DFT results

## monoclinic HfO₂(-111) hydroxylated to 2.3 bridged and 2.3 terminal OH groups/nm², surface O atom (bonded to Hf, and to Hf of the adsorbate; accepting an H bond from O; level with the adsorbate-free surface's top heavy atom) beside the adsorbed product of the step O-Hf(OMe)3* + H2O → O-Hf(OH)(OMe)2* + MeOH (earlier: Hf(OMe)4 monomer binds at O-H and loses OMe as MeOH), at a coverage of 0.76/nm²
r2SCAN+rVV10 results
remark: the product may have lower forms
bond length O-Hf: 2.05 Å
bond length O-Hf (to the adsorbate): 1.92 Å
hydrogen-bond length from H to its acceptor (accepted from O): 1.98 Å